CaMn2O4 (Pbcm); r2SCAN+U; effective mass of holes in the a direction 2.4 m0; hole effective mass along the b axis 2.6 m0; m*h,∥c 9.8 m0